Q: What does optB88-vdW//rev-vdW-DF2 give for the reaction MoOCl4* + Al* → MoOCl3* + AlCl* on Mo(110) (remark: the same calculation in rev-vdW-DF2 missed its lab check; the barrier may be too low, as DFT didn't follow the whole path; no saddle was found on the path)?
A: The E_max(proposed path) − ΣE(separately adsorbed reactants) is 0.00 eV.

Task: estimate the r2SCAN+rVV10//rev-vdW-DF2 result for the reaction Ta(NH2)I2* + H* → Ta(NH2)I* + HI* on N-terminated ε-TaN(10-11) (remark: the same calculation in rev-vdW-DF2 missed its lab check; a much lower path may exist; no saddle, and the path may rise further).
Answer: E_max(proposed path) − ΣE(separately adsorbed reactants) 3.03 eV